Computed values

When CsNb₂Cl₇ (Fdd2, orthorhombic) is calculated with hybrid DFT (HSE06), the formation energy per atom is -1.58 eV atom⁻¹.
When Ba3RhSe5 (P63/mcm) (no spin) is calculated with DFT (r2SCAN), the formation energy per atom is -1.64 eV atom⁻¹.
When AcPtAl (P4/nmm, tetragonal) is calculated with DFT (r2SCAN), the formation energy per atom is -1.03 eV atom⁻¹.
When RbSc₂F₇ (P4/mmm, tetragonal) is calculated with hybrid DFT (HSE06), the formation energy per atom is -3.94 eV atom⁻¹.
We ran DFT-PBE on Na₃CuMn₂S₄ (I4̄2m, tetragonal) and found that its formation energy per atom is -0.73 eV atom⁻¹.
When LiTaWO6 (P-421m) is calculated with DFT-PBE, the formation energy per atom is -2.46 eV atom⁻¹.
When double perovskite Pr₂CoTiO₆ is calculated with r2SCAN+U, the formation energy per atom is -3.18 eV atom⁻¹.
When KTlSe₂ (I4/mcm, tetragonal) is calculated with DFT (r2SCAN), the formation energy per atom is -0.81 eV atom⁻¹.
We ran DFT-PBEsol on Ti₃O (Fddd, orthorhombic) and found that its formation energy per atom is -1.39 eV atom⁻¹.
When Cs₂NiI₄ (I4/mmm, tetragonal) is calculated with r2SCAN+rVV10, the formation energy per atom is -1.13 eV atom⁻¹.
We ran DFT-PBE on MgTiWB₆ (R3m, rhombohedral) and found that its formation energy per atom is -0.57 eV atom⁻¹.
When LaAcTi₂O₆ (R32, rhombohedral) is calculated with DFT (r2SCAN), the formation energy per atom is -3.50 eV atom⁻¹.
When ScMoNi₆ (Pmm2, orthorhombic) is calculated with DFT (r2SCAN), the formation energy per atom is -0.20 eV atom⁻¹.
We ran DFT (r2SCAN) on MnGaSi (P4/nmm, tetragonal) and found that its formation energy per atom is -0.17 eV atom⁻¹.
We ran DFT (r2SCAN) on CaBi₂Al₂O₇ (R32, rhombohedral) and found that its formation energy per atom is -2.41 eV atom⁻¹.
We ran r2SCAN+U+rVV10 on Ba₃Cr₂O₈ (C2, monoclinic) and found that its formation energy per atom is -2.69 eV atom⁻¹.
When Sr₄Ni₃C₁₈ (P3̄m1, trigonal) is calculated with r2SCAN+rVV10, the formation energy per atom is -0.08 eV atom⁻¹.
We ran r2SCAN+rVV10 on SrSO₄·2H₂O (C2/c, monoclinic) and found that its formation energy per atom is -1.76 eV atom⁻¹.
We ran r2SCAN+rVV10 on Dy₃TiBi₅ (Pbcm, orthorhombic) and found that its formation energy per atom is -0.67 eV atom⁻¹.
We ran DFT (r2SCAN) on K2PtTe (Cmcm) and found that its formation energy per atom is -0.76 eV atom⁻¹.
We ran DFT (r2SCAN) on CoMnVN3 (Cm) and found that its formation energy per atom is -0.57 eV atom⁻¹.
When LuScF₆ (I4̄m2, tetragonal) is calculated with hybrid DFT (HSE06), the formation energy per atom is -4.12 eV atom⁻¹.
We ran DFT (r2SCAN) on ScV₆Ge₆ (P6/mmm, hexagonal) and found that its formation energy per atom is -0.47 eV atom⁻¹.
We ran rev-vdW-DF2 on NbI₂Cl₂ (Immm, orthorhombic) and found that its formation energy per atom is -1.00 eV atom⁻¹.